Q: What does LAK on r2SCAN geometries give for an In atom (neighbours O at 2.14, 2.19, 2.21, 2.25 and 2.34 Å; nearest metal Ga at 3.04 Å; 2.11 Å from the defect) at an O vacancy (charge +1; the missing O was bonded to 1 In and 2 Ga; nearest metals Ga at 1.7 Å, In at 2.1 Å, Ga at 2.4 Å, Ga at 2.7 Å and Ga at 3.5 Å) in amorphous In-Ga oxide (In:Ga = 3:1) (remark: not checked against measurements; a learned potential made the glass; the isotropic part lacks core polarization; this form is never the stable one in HSE06)?
A: The isotropic hyperfine interaction with the indium-115 nucleus is 1133 MHz, the ¹¹⁵In hyperfine coupling tensor principal component (smallest in magnitude) is 1083 MHz, the second-strongest principal hyperfine coupling to the indium-115 nucleus is 1085 MHz and the ¹¹⁵In hyperfine interaction along the principal axis of strongest coupling is 1230 MHz.

Task: estimate the r2SCAN meta-GGA result for a •C≡Si_3 centre near the polar-face 4H-SiC/SiO<sub>2</sub> interface (0.8 Å into the 4H-SiC from interface 2, the C face, (000-1), of 4H-SiC against SiO2, total charge 0, reaction: C• + NH3 → C-NH2 + H) (remark: one path at one site in one model; not checked against measurements).
Answer: energy of the reaction-path starting point relative to the neutral dangling bond and NH<sub>3</sub> at infinite separation -0.73 eV, relative energy of the transition state (zero: separated neutral dangling bond and NH<sub>3</sub> gas molecule) 2.60 eV and energy of the reaction-path end point relative to the neutral dangling bond and NH<sub>3</sub> at infinite separation 1.72 eV